1. NaLi$_2$AcP$_2$ in P-3m1: hybrid DFT (HSE06) enthalpy of formation -1.0 eV per atom
2. KNaSr2Cl6 in R3: DFT-PBEsol enthalpy of formation -2.3 eV per atom
3. HfWAg in P4/nmm: hybrid DFT (HSE06) enthalpy of formation 0.0 eV per atom
4. CsOsBr$_6$ in R-3m: DFT (r2SCAN) enthalpy of formation -0.9 eV per atom
5. IrTi$_7$ in Fmmm: DFT (r2SCAN) enthalpy of formation -0.2 eV per atom
6. Sr6AgIn in I4/mmm: OFR2 (remark: doubtful: it includes the strain energy of another functional's geometry) enthalpy of formation -0.2 eV per atom
7. Mn7Al2O6 in C2/m: DFT (r2SCAN) enthalpy of formation -1.4 eV per atom
8. SnAu2H8 in P-1: rev-vdW-DF2 enthalpy of formation 0.3 eV per atom